low-cristobalite SiO2(101) carrying 4.9 single (Q³) SiOH groups per 100 Å², reaction O-Zr(C5H5)(OH)2* + H2O → O-Zr(OH)3* + CpH (co-reactant's ligand exchange; following O-H* + ZrCp(NMe2)3 → O-Zr(C5H5)(NMe2)2* + HNMe2 and then O-Zr(C5H5)(NMe2)2* + H2O → O-Zr(C5H5)(NMe2)(OH)* + HNMe2 and then O-Zr(C5H5)(NMe2)(OH)* + H2O → O-Zr(C5H5)(OH)2* + HNMe2; the grafted Zr is bonded to one O of the surface), slab area 1.63 nm² per cell
functional: HSE06-D3(BJ)//r2SCAN+rVV10
remark: not checked against measurements
E_ads before reaction (negative = bound): -0.70 eV
ΔE_rxn (separated reactants → separated products): 0.45 eV
E_rxn at the preferred site among those considered (non-interacting reactants to non-interacting products): 0.35 eV
energy change on going from infinitely separated reactants to surface-bound products, before any desorb: -0.10 eV
desorption energy of the gaseous byproduct: 0.55 eV

As vacancy near the interface of pseudomorphic In0.5Ga0.5As on InP(001), 0.8 Å from interface 1 on the In0.5Ga0.5As side, at a site with 1 Ga and 3 In nearest neighbours
functional: hybrid DFT (HSE06)
remark: one site in one model; this method missed its lab check
spacing of the (q/q−1) and (q+1/q) charge transition levels, U_eff = ε(q/q−1) − ε(q+1/q), at q = +2: -0.47 eV
spacing of the (q/q−1) and (q+1/q) charge transition levels, U_eff = ε(q/q−1) − ε(q+1/q), at q = +1: 1.19 eV
spacing of the (q/q−1) and (q+1/q) charge transition levels, U_eff = ε(q/q−1) − ε(q+1/q), at q = 0: -0.12 eV

dissociation of adsorbed Si2H6 into 2 adsorbed SiH3 on Mo(321) at a Br precoverage of 6.3 nm⁻², cell cross-section 1.11 nm^2
functional: optB88-vdW//rev-vdW-DF2
remark: the same calculation in rev-vdW-DF2 missed its lab check on clean surfaces' barriers; the layer rearranges into a higher form than its reference, and a lower one may exist; the barrier may be far too high, as the path may not begin at the reactant's lowest pose; only an estimate, as no saddle converged
activation barrier for the back reaction starting from separately adsorbed products: 2.73 eV

the reaction Ni(EtCp)2* → Ni(cyclo[C(CHCH3)CHCHCHCH])(EtCp)* + H* on Al-terminated NiAl(100)
functional: harmonic transition-state theory on r2SCAN+rVV10//rev-vdW-DF2
remark: the same calculation in rev-vdW-DF2 missed its lab check on barriers
log10(k_f/s⁻¹) at 200 °C: 5.3
log10(k_f/s⁻¹) at 300 °C: 6.7
log10(k_f/s⁻¹) at 400 °C: 7.8
log₁₀ of the surface reaction probability per collision from the gas phase at 300 °C: 0.0

hexagonal La2O3, Rh on the La site
functional: hybrid DFT (HSE06)
remark: a further charge may be stable
most positive thermodynamically stable charge state: 4 e

pristine copper (100) substrate, surface Cu atom (bonded to 8 Cu, and to C of the adsorbate; level with the adsorbate-free surface's top heavy atom; one of 4 alike) beside reacted Mo(CO)6 (split into C5MoO5 (on Cu) and CO (on Cu)), adsorption density 0.99 nm⁻²
functional: PBEsol ΔSCF on r2SCAN+rVV10 geometries
remark: its lab check passed, but had no case like this; other products may be lower
Cu 2p3/2 BE (vs. E_F, one-point calibration to experiment): 932.89 eV
XPS chemical shift of Cu 2p3/2 from the substrate component: 0.08 eV

clean (001)-oriented C54 TiSi2 surface, Cl atom (bonded to Mo) of intact adsorbed MoOCl4, adsorption density 0.64 nm⁻²
functional: r2SCAN ΔSCF on r2SCAN+rVV10 geometries
remark: its lab check passed, but had no case like this; the thin slab distorts; the surface is metastable, as it has a lower form; partly dissociated, with a bond stretched by over 18%; at best metastable, as a reacted form is lower; a charge-transfer final state, so the main line may lie higher
Cl 2p3/2 BE (vs. E_F, one-point calibration to experiment): 196.97 eV

zinc-blende Si0.5Ge0.5 (F-43m), interstitial W atom, an ordered alloy, charge +1, spin 1/2, about C3v symmetry, nucleus: Ge with 4 Si at 2.40 to 2.52 Å and 1 W at 2.79 Å, 2.79 Å from the atom with the most spin, mean of 3 alike
functional: hybrid DFT (HSE06)
remark: sensitive to the k-mesh; the isotropic part lacks core polarization
smallest-magnitude principal value of the ⁷³Ge hyperfine tensor: 0.84 MHz
principal HFCC A(⁷³Ge), intermediate in magnitude: 1.41 MHz
largest-magnitude principal value of the ⁷³Ge hyperfine tensor: -12.2 MHz

3C-SiC, missing C atom, total magnetization (μB): 0 for q = +2, 1 for q = +1
functional: DFT (r2SCAN)
remark: from an extrapolated curve; such values missed their lab check
reorganisation energy λ for q = +1, starting at the q = +2 equilibrium geometry: 0.45 eV
HR factor, q = +1, starting at the q = +2 geometry: 10

Zr at the coincidence interface of Mo(110) with TiN(001), one solute atom per 0.84 nm², matched at 12:10 surface cells, rotated by 26.2°, TiN strained by -1.9% and -4.1%
functional: RPBE
remark: the same calculation in r2SCAN missed its lab check; an idealized interface, with no sites tried inside the TiN; the fracture surfaces are metastable
Rice-Wang change in cleavage work per impurity atom (negative when embrittling), impurity left on the TiN side of the cleaved interface: 3.75 eV

low-density amorphous InGaZnO4 (5.24 g/cm³), O atom (neighbours Ga at 1.82 Å (which has 5 O), Ga at 1.89 Å (4 O), In at 2.09 Å (5 O)), sample from quench run 7, no defects, structurally rearranged to lower energy, line broadening of 1 eV, absolute energy scale set by the measured peak of ZnO
functional: r2SCAN with a full core hole
remark: such values missed their lab check; a learned potential made the glass
oxygen K-edge photoabsorption onset (defined by σ reaching 0.25 Mb): 532.53 eV
spectral centroid E_c of the oxygen K-edge absorption in the range 528 to 548 eV: 538.88 eV
O K-edge NEXAFS peak position (1st of 2): 535.0 eV
position of the 2nd of 2 oxygen K-edge absorption peaks: 538.0 eV

Ru(Me-amd)2(CO)2 adsorbed on Ru(10-15) precovered with 5.9 CH3 per nm², 1.69 nm² cell, Me-amd: N,N'-dimethylacetamidinate
functional: optB88-vdW//rev-vdW-DF2
remark: the same calculation in rev-vdW-DF2 missed its lab check on clean surfaces; the layer rearranges into a higher form than its reference, and a lower one may exist; the search may have missed a lower arrangement of the layer
adsorption energy E_ads (negative = bound): -2.10 eV

Si dangling bond (backed by two O and one Si) with Al in place of the Si near the interface of SiO2 on Si0.75Ge0.25(110) strained to Si, 1.4 Å deep in a-SiO2, measured from interface 1
functional: HISS
remark: one site in one model; a hybrid's energy for a metal is a doubtful reference; not checked against measurements
passivation reaction energy (negative if exothermic) exchanging atoms with fcc Al and Si (Fermi level at mid-gap of Si0.75Ge0.25): -1.59 eV

amorphous In2O3, O atom (neighbours In at 2.14 Å (which has 5 O), In at 2.15 Å (6 O), In at 2.21 Å (5 O), In at 2.38 Å (6 O); 2.42 Å from the defect) at an O vacancy (charge 0; the missing O was bonded to 4 In; nearest metals In at 2.0 Å, In at 2.2 Å, In at 2.5 Å, In at 2.5 Å and In at 3.4 Å)
functional: r2SCAN ΔSCF
remark: not checked against measurements; a learned potential made the glass; it may ionize in a larger cell
O 1s core-level binding energy shift relative to the O average in the defect-free film: -0.25 eV

clean (100) facet of MgO, etch step CCl4(g) → CCl3 (on 2 Mg) + Cl (on 2 Mg), where the CCl3 is held only through its Cl, with no bond from its C to the surface (CCl4 breaking its C-Cl bond), supercell cross-section 1.41 nm²
functional: HSE06-D3(BJ)//r2SCAN+rVV10
remark: not checked against measurements; a far lower form of the product probably exists; the saddle may be that of another motion
ΔE‡_rev: 0.03 eV

normal Si-O bond in the near-interface region of SiO2 on Si-strained Si0.5Ge0.5(001), 0.8 Å into the amorphous SiO2 from interface 1, total charge 0, reaction: Si-O + H2 → Si-H + H-O
functional: DFT (r2SCAN)
remark: one path at one site in one model; not checked against measurements
forward activation energy: 3.06 eV
activation energy for the reverse reaction, E_a,r: 0.69 eV
total-energy change from initial to final state: 2.37 eV

diffusion of the pair of substitutional Mo and a vacancy on Al sites along the (112)[1-10] symmetric tilt grain boundary in θ-CuAl2
functional: RPBE
remark: not checked against measurements; the defect's lowest form includes an antisite, and might come apart; a path might leave an antisite behind; a lower path may exist
migration energy barrier in the [1-10] direction: 1.73 eV
migration energy barrier in the [11-1] direction: 1.73 eV
minimum migration barrier over directions, relative to the bulk value: 0.52 eV
migration barrier in the easiest direction minus the bulk's, plus the segregation energy: -0.56 eV

nitrogen adatom on free-standing single-layer 1T-SnSe2
functional: r2SCAN+rVV10
remark: the same atoms are lower as another defect; such values missed their lab check
E(2+/+) - E_VBM: -0.43 eV
E_CBM - E(2+/+): 1.53 eV
ε(+2/+1) vs. vacuum: -6.76 eV
E(+/0) - E_VBM: 0.16 eV
E_CBM - E(+/0): 0.94 eV
ε(+1/0) vs. vacuum: -6.17 eV

a free-standing (100) film of 7 cation layers cut from rock salt (Fm-3m) MgO, 3×3 cell, bare, doped with 1 Ba for Mg per 79 Å² cell, dopants in the second cation layer
functional: r2SCAN+rVV10
remark: not checked against measurements
solution energy (taking up rock-salt BaO and giving off rock-salt MgO): 5.152 eV per Ba
ΔE_vac(doped) − ΔE_vac(undoped) with ΔE_vac taken as dopant-side face minus far face: -0.18 eV

alpha-Al2O3 (R-3c), N on O's site next to Si on Al's site, charge +1, spin 1/2, about C1 symmetry, nucleus: N with 1 Si at 1.80 Å and 3 Al at 1.93 to 2.16 Å, part of the defect and with the most spin
functional: r2SCAN on HSE06 geometries
¹⁴N nuclear quadrupole coupling constant: 5.53 MHz
local spin population from Voronoi analysis: 0.799 electrons

gas-phase ligand-exchange reaction ReF6 + Zn(C2H5)2 → Re(C2H5)F5 + Zn(C2H5)F
functional: r2SCAN-D4//ωB97X-D3(BJ)
remark: not checked against measurements; strong spin-orbit coupling is left out
enthalpy barrier at 298 K with respect to the free reactants on the doublet potential energy surface: 23.7 kJ/mol

Co (Fm-3m), (5 -1 1) face, miscut from (100), without reconstruction
functional: DFT-PBEsol
remark: not checked against measurements
workfunction: 4.57 eV

amorphous In-Ga-Zn oxide (In:Ga:Zn = 3:1:2), O atom (bonded to 2 In and 1 Ga; 3.81 Å from the defect) at interstitial H (charge -1; as a hydroxyl; nearest metals Ga at 2.4 Å, Ga at 2.5 Å, In at 2.6 Å, In at 2.7 Å and Zn at 3.2 Å)
functional: HSE06 on r2SCAN geometries
remark: such values missed their lab check; a learned potential made the glass; it may ionize in a larger cell; metals trap two of the electrons, and in HSE06 such forms are almost never as stable as charge +1
electric quadrupole coupling constant C_Q of the O-17 nucleus: 4.36 MHz

intermediate in the gas-phase exchange of ligands between Mo(CH3)3F3 and Al(CH3)3 to give Mo(CH3)4F2 and Al(CH3)2F, singlet state, old and new bonds both present
functional: PBE0-D3(BJ)//ωB97X-D3(BJ)
remark: not checked against measurements
enthalpy relative to the separated reactants at 298 K: -76.3 kJ/mol

a free-standing (011) film of 8 cation layers cut from polar orthorhombic (Pca21) Hf0.5Zr0.5O2, polar axis c, Hf and Zr in alternate planes, with 3 × (O added as a peroxide) on each face per 37 Å² cell
functional: r2SCAN+rVV10
remark: not checked against measurements
polar displacement ratio u_mid/u_bulk (mid-film component along u_bulk): 58 %
magnitude of the lateral cation–anion polar displacement at the film's mid-thickness: 0.181 Å
u_cation − u_anion at the slab center, projected on the normal pointing to the positive face: 0.055 Å

TaCl5 adsorbed on bare Pd(111), coverage 0.95 per nm², intact
functional: r2SCAN+rVV10
shortest Ta(adsorbate)-Pd(surface) bond length: 2.60 Å
shortest Cl(adsorbate)-Pd(surface) bond length: 2.42 Å
largest-magnitude change in Ta-Cl bond length on adsorption (signed): 0.199 Å

parallel bilayer of GaSe-type AlS on GaS midway between AbbA BccB and AbbA CaaC stacking, stacking written from the bottom layer up, anion sites capitalized, lattice mismatch fully accommodated by strain
functional: optB86b-vdW
remark: not checked against measurements
stacking energy relative to AbbA BccB: 12.67 meV per unit cell
interlayer spacing d (between the facing atomic planes): 3.266 Å
electrostatic potential difference (vacuum above minus vacuum below): 23.8 mV

In_Ga-substituted α-Ga2O3 (R-3c) at an In fraction of 1.56% on the Ga site, 6.5×10²⁰ cm⁻³, neutral dopants arranged periodically, fixed undoped r2SCAN cell, without spin-orbit interaction
functional: LAK on r2SCAN geometries
remark: not checked against measurements
zone-folding-corrected conduction-band group velocity relative to the undoped band's, at the Fermi level that one electron per dopant would give: 1
spectral weight of the unfolded conduction band at the level corresponding to one electron per dopant: 100 %
projection of the conduction band onto In atoms at the Fermi energy for one electron per dopant atom: 1.5 %
projected weight of the undoped conduction band on the atom to be replaced, at the level one electron per dopant would reach: 0.9 %

a-In–Ga–Zn–O with cation ratio In:Ga:Zn = 3:1:1, In atom (bonded to 5 O; 4.00 Å from the defect) at interstitial H (charge +1; as a hydroxyl; nearest metals In at 2.4 Å, Zn at 2.6 Å, In at 2.6 Å, In at 2.9 Å and Ga at 3.0 Å)
functional: DFT (r2SCAN)
remark: such values missed their lab check, which had only other elements; a learned potential made the glass
¹¹⁵In NMR quadrupolar coupling parameter C_Q: 116 MHz
asymmetry η_Q of the quadrupole coupling tensor: 0.86

HfSi2 (Cmcm), free-standing 0.92 nm diameter [100] nanowire, 15 atoms per repeat, as Hf5Si10
functional: DFT (r2SCAN)
remark: partly reconstructed from the ideal cut; magnetic here, unlike the bulk, perhaps spuriously; its moments gain little, and may vanish with more k-points
density of states at the Fermi level: 0.328 states/(eV atom)

the gas-phase dissociative electron attachment e⁻ + SiF3(iPr-amd) → SiF3 + iPr-amd⁻, iPr-amd: N,N'-diisopropylacetamidinato
functional: ωB97M-V//ωB97X-D3(BJ)
remark: not checked against measurements
thermodynamic energy threshold E_thr at 0 K: 2.97 eV

a-In–Ga–Zn–O with cation ratio In:Ga:Zn = 1:4:1, Ga atom (bonded to 4 O; 3.23 Å from the defect) at an O vacancy (charge +2; the missing O was bonded to 1 In and 2 Ga; nearest metals Ga at 2.6 Å, In at 2.6 Å, Ga at 2.8 Å, Ga at 3.0 Å and Ga at 3.2 Å)
functional: LAK on r2SCAN geometries
remark: such values missed their lab check; a learned potential made the glass
⁷¹Ga quadrupole coupling constant (C_Q): -11.1 MHz